Simulation summary

Formula	Symmetry	Functional	Result
triclinic KAsBrF<sub>3</sub>	P-1, no. 2	DFT (r2SCAN)	main component V<sub>zz</sub> of the EFG tensor at K 0.94 ×10²¹ V/m²; K-site field-gradient asymmetry parameter 0.41; unsigned quadrupole coupling constant (QCC) of K 1.37 MHz; position of the highest-frequency peak in the potassium NQR spectrum 0.705 MHz; main component V<sub>zz</sub> of the EFG tensor at As -22.9 ×10²¹ V/m²; As-site field-gradient asymmetry parameter 0.14
orthorhombic RhEu<sub>2</sub>La	Cmcm, no. 63	DFT (r2SCAN)	main component V<sub>zz</sub> of the EFG tensor at La -2.73 ×10²¹ V/m²; La-site field-gradient asymmetry parameter 0.28; unsigned quadrupole coupling constant (QCC) of La 13.6 MHz; position of the highest-frequency peak in the lanthanum NQR spectrum 2.89 MHz; main component V<sub>zz</sub> of the EFG tensor at Eu 6.00 ×10²¹ V/m²; Eu-site field-gradient asymmetry parameter 0.24
Cs2TlVF6	R-3m	r²SCAN+U	main component V<sub>zz</sub> of the EFG tensor at Cs 0.68 ×10²¹ V/m²; Cs-site field-gradient asymmetry parameter 0.00; unsigned quadrupole coupling constant (QCC) of Cs 0.056 MHz; position of the highest-frequency peak in the cesium NQR spectrum 0.012 MHz; main component V<sub>zz</sub> of the EFG tensor at Tl -0.33 ×10²¹ V/m²; Tl-site field-gradient asymmetry parameter 0.00
orthorhombic GaAg<sub>3</sub>Ba<sub>4</sub>	Pmm2, no. 25	DFT (r2SCAN)	main component V<sub>zz</sub> of the EFG tensor at Ga 3.14 ×10²¹ V/m²; Ga-site field-gradient asymmetry parameter 0.97; unsigned quadrupole coupling constant (QCC) of Ga 13.0 MHz; position of the highest-frequency peak in the gallium NQR spectrum 7.44 MHz
monoclinic ordered CoAs<sub>0.75</sub>P<sub>0.25</sub>	Pm, no. 6	DFT (r2SCAN)	main component V<sub>zz</sub> of the EFG tensor at P 4.78 ×10²¹ V/m²; P-site field-gradient asymmetry parameter 0.72
monoclinic PtCoSr<sub>3</sub>O<sub>6</sub>	C2/c, no. 15	r²SCAN+U	main component V<sub>zz</sub> of the EFG tensor at Co -5.84 ×10²¹ V/m²; Co-site field-gradient asymmetry parameter 0.01; unsigned quadrupole coupling constant (QCC) of Co 59.3 MHz; position of the highest-frequency peak in the cobalt NQR spectrum 12.7 MHz
orthorhombic Ga<sub>9</sub>Cu<sub>2</sub>Mg<sub>3</sub>	Immm, no. 71	DFT (r2SCAN)	main component V<sub>zz</sub> of the EFG tensor at Cu 1.10 ×10²¹ V/m²; Cu-site field-gradient asymmetry parameter 0.34; unsigned quadrupole coupling constant (QCC) of Cu 5.83 MHz; position of the highest-frequency peak in the copper NQR spectrum 2.97 MHz
Hf4SnS8	R-3m	DFT (r2SCAN)	main component V<sub>zz</sub> of the EFG tensor at Sn -3.06 ×10²¹ V/m²; Sn-site field-gradient asymmetry parameter 0.00
cubic TiGeF<sub>6</sub>	Fm-3m, no. 225	r²SCAN+U	main component V<sub>zz</sub> of the EFG tensor at Ti 0.00 ×10²¹ V/m²; main component V<sub>zz</sub> of the EFG tensor at Ge 0.00 ×10²¹ V/m²; main component V<sub>zz</sub> of the EFG tensor at F 9.13 ×10²¹ V/m²; F-site field-gradient asymmetry parameter 0.00
TiVNi	P4/nmm	DFT (r2SCAN)	main component V<sub>zz</sub> of the EFG tensor at Ti -0.99 ×10²¹ V/m²; Ti-site field-gradient asymmetry parameter 0.22; unsigned quadrupole coupling constant (QCC) of Ti 5.94 MHz; position of the highest-frequency peak in the titanium NQR spectrum 1.27 MHz; main component V<sub>zz</sub> of the EFG tensor at V 2.68 ×10²¹ V/m²; V-site field-gradient asymmetry parameter 0.08
CsEuW2O8	C2/c	DFT (r2SCAN)	main component V<sub>zz</sub> of the EFG tensor at Cs 4.25 ×10²¹ V/m²; Cs-site field-gradient asymmetry parameter 0.50; unsigned quadrupole coupling constant (QCC) of Cs 0.352 MHz; position of the highest-frequency peak in the cesium NQR spectrum 0.074 MHz; main component V<sub>zz</sub> of the EFG tensor at W 30.3 ×10²¹ V/m²; W-site field-gradient asymmetry parameter 0.75
trigonal ZrHgTeO<sub>6</sub>	P-31c, no. 163	DFT (r2SCAN)	main component V<sub>zz</sub> of the EFG tensor at O 10.2 ×10²¹ V/m²; O-site field-gradient asymmetry parameter 0.51; unsigned quadrupole coupling constant (QCC) of O 6.34 MHz; position of the highest-frequency peak in the oxygen NQR spectrum 1.82 MHz